DFT results

Task: estimate the r2SCAN result for Y₃LuGa₂B₂ in Cm (remark: doubtful: two programs disagree under PBEsol).
Answer: mean B–neighbor distance (2 nearest neighbors) 2.271 Å and mean Ga–neighbor distance (2 nearest neighbors) 2.271 Å